Simulation summary

r2SCAN on r2SCAN+rVV10 geometries gives a surface O atom (bonded to 4 Hf; 3.6 Å below the adsorbate-free surface's top heavy atom) beside intact adsorbed HfCl4 on amorphous HfO2 with 6.7 F per nm² (coverage 0.84 per nm²) (remark: one small patch, and a learned potential made the glass; the surface is metastable, as it has a lower form; a bond of the surface opens) an O Bader charge (ground state) of -1.31 e and a Bader charge of O with the core hole (hole charge included) of -0.80 e.

r2SCAN on r2SCAN+rVV10 geometries predicts that a surface O atom (bonded to Si, and to Fe of the adsorbate; 0.3 Å below the adsorbate-free surface's top heavy atom) beside the adsorbed product of the step O-Fe(C5H5)* + HCOOH → O-Fe(O2CH)* + CpH (earlier: FeCp2 binds at O-H and loses Cp as CpH) on α-cristobalite SiO2(101) with 4.9 single silanols per nm² (coverage 0.61 per nm²) (remark: the product may have lower forms) has an O Bader charge (ground state) of -1.47 e.

DFT (r2SCAN) gives a Ga–Ge defect pair (GaZr–GeZr) in monoclinic zirconia (net charge -1 e) a Bader charge of one O atom 3.0 Å from the defect center of -1.33 e, a Bader charge of one O atom 3.4 Å from the defect center of -1.30 e, a Bader charge of one O atom 3.7 Å from the defect center of -1.34 e, a Bader charge of one O atom 3.8 Å from the defect center of -1.30 e, a Bader charge of one O atom 3.9 Å from the defect center of -1.31 e and a Bader charge of one Zr atom 3.9 Å from the defect center of 2.66 e.

r2SCAN on r2SCAN+rVV10 geometries predicts that a surface O atom (bonded to 4 Ga; 1.6 Å below the adsorbate-free surface's top heavy atom) beside intact adsorbed MoF6 on clean (010) surface of β-Ga2O3 (surface coverage 0.73 nm⁻²) (remark: the surface is metastable, as it has a lower form; partly dissociated, with a bond stretched by over 18%; at best metastable, as a reacted form is lower; a bond of the surface opens) has an O Bader charge (ground state) of -1.31 e and a Bader charge of O with the core hole (hole charge included) of -0.82 e.